Simulation summary

We ran r2SCAN on tetragonal Zn2MnBa2As2O2 [I4/mmm, No. 139] and found that its shear modulus is 43 GPa and its Young's modulus is 107 GPa.

We ran r2SCAN on monoclinic LaTlP2S6 [P2_1/c, No. 14] and found that its net magnetic moment is 0.00 μB/atom.

We ran HSE06 on monoclinic Al2Ca3P4 [C2/c, No. 15] and found that its calculated band gap is 1.92 eV.

We ran r2SCAN+rVV10 on 1T-VSe2 and found that its density is 5.61 g/cm³, its energy above competing phases is 12 meV/atom, its cohesive energy is 4.28 eV/atom and its states at Fermi level is 0.46 per eV per atom.

We ran r2SCAN on cubic AuCu4Gd [F-43m, No. 216] and found that its volume is 14.9 Å³/atom.

When MnRhBi3 [Cmmm] (compare: mixture) is calculated with BEEF-vdW, the formation energy in BEEF-vdW is -0.096 eV per atom, the spread of the formation energy over BEEF-vdW's ensemble is 0.116 eV per atom, the spread of the energy above the mixture of its competing phases is 67 meV per atom and the share of the ensemble in which it lies below the mixture of its competing phases is 37 %.

We ran r2SCAN on trigonal Al3Mn4V2 [P-3m1, No. 164] and found that its net magnetic moment is 0.00 μB/atom.

We ran r2SCAN on triclinic Zn3Cu6As4S12 [P1, No. 1] and found that its density is 4.38 g/cm³, its energy above competing phases is 34 meV/atom and its cohesive energy is 3.41 eV/atom. Experiment gives Zn3Cu6As4S12 (nowackiite, R3) a density of 4.3 g/cm³ (single crystal, calculated from cell, X-ray).

When triclinic ZrBiO4 [P-1, No. 2] is calculated with HSE06, the calculated least direct gap is 2.10 eV and the calculated band gap with spin-orbit coupling is 2.09 eV.

When a (10-17)-oriented surface of rhombohedral Fe5Ge2 [R-3m, No. 166] (slab: large) is calculated with r2SCAN, the adsorption energy of O by r2SCAN is -1.085 eV.

We ran r2SCAN on rock salt YO and found that its bulk modulus is 155 GPa.

When tetragonal Bi4Ba8O3 [I4/mmm, No. 139] is calculated with r2SCAN+rVV10, the density is 6.27 g/cm³, the energy above competing phases is 96 meV/atom, the cohesive energy is 4.22 eV/atom and the states at Fermi level is 0.67 per eV per atom.

We ran r2SCAN+rVV10 on neutral V_Cd in stannite CdCu2SiTe4 and found that its change of the net moment by a vacancy is 0.00 μB.

When FeCo8 [I4/mmm] is calculated with r2SCAN+rVV10, for its lowest face, the surface energy is 2.77 J/m² and the work function is 4.95 eV.

When InNbS2 [P-6m2] is calculated with r2SCAN, the bulk modulus is 57 GPa.

We ran HSE06 on orthorhombic ZrCuCsSe3 [Cmcm, No. 63] and found that its calculated band gap is 1.02 eV.

We ran r2SCAN+rVV10 on tetragonal In4Sb3Se [I-42m, No. 121] and found that its bulk modulus is 42 GPa.

When tetragonal CuHfGe [I4/mmm, No. 139] is calculated with r2SCAN, the root-mean-square Fermi velocity is 6.99 10⁵ m/s, the plasma frequency along a is 4.62 eV, the plasma frequency along b is 4.62 eV and the plasma frequency along c is 3.90 eV.

We ran r2SCAN+rVV10 on monoclinic CaGeSe2 [P2_1/c, No. 14] and found that its electrons' least distance to the next band, among the states near their edge is 0.05 eV, its electron mass in the lightest direction is 0.12 mₑ, its electron mass in the heaviest direction is 0.52 mₑ, its distance from the electrons' edge to the other spin's is 0.00 eV, its electrons' distance to the next band at their edge is 0.24 eV and its holes' least distance to the next band, among the states near their edge is 0.02 eV.

We ran r2SCAN+rVV10 on hexagonal MgCsI3 [P6_3/mmc, No. 194] and found that its binding energy of a hydrogen-like donor is 167.7 meV, its orbital radius of a hydrogen-like donor is 6.0 Å and its static permittivity that screens a point charge is 8.2.

We ran band alignment in G0W0 (on r2SCAN's bands) on the (010) surface of LiGaSe2 [Pna21] (atoms: as cut) and found that its ionisation energy by G0W0 is 6.81 eV and its electron affinity by G0W0 is 2.98 eV.

We ran r2SCAN+rVV10 on BaMn2O4 [Pbcm] and found that its density is 5.69 g/cm³, its energy above competing phases is 68 meV/atom and its cohesive energy is 5.36 eV/atom.

When monoclinic ZrHfSeS5 [Pm, No. 6] is calculated with r2SCAN, the density is 4.78 g/cm³, the energy above competing phases is 18 meV/atom and the cohesive energy is 5.04 eV/atom.

When Zr3BiTe [P4/nmm] is calculated with r2SCAN+rVV10, the bulk modulus is 46 GPa.

We ran r2SCAN on the (-211) surface of Tm13In2 [P-1] and found that its work function is 3.65 eV.

When tetragonal Sc2S [P4/nmm, No. 129] is calculated with r2SCAN, the density is 3.28 g/cm³, the energy above competing phases is 21 meV/atom, the cohesive energy is 5.06 eV/atom and the states at Fermi level is 0.45 per eV per atom.

We ran r2SCAN on a (101)-oriented surface of orthorhombic Al7Fe5Er [Imm2, No. 44] and found that its surface energy is 1.89 J/m2.

When the (10-14) surface of Fe8Al3 [R-3m] is calculated with r2SCAN, the work function is 3.90 eV.

When monoclinic Sb2POF13 [P2_1/c, No. 14] is calculated with r2SCAN+rVV10, the volume is 14.6 Å³/atom.

We ran r2SCAN on a (10-10)-oriented surface of hexagonal Bi2PtHf6 [P-62m, No. 189] and found that its surface energy is 1.45 J/m2.

We ran r2SCAN on hexagonal Mo3KSe3 [P6_3/m, No. 176] and found that its density is 5.70 g/cm³, its energy above competing phases is -113 meV/atom and its cohesive energy is 4.46 eV/atom.

When the (001) surface of HgSnAs2 [I-42d] is calculated with r2SCAN+rVV10, the surface energy is 0.65 J/m2.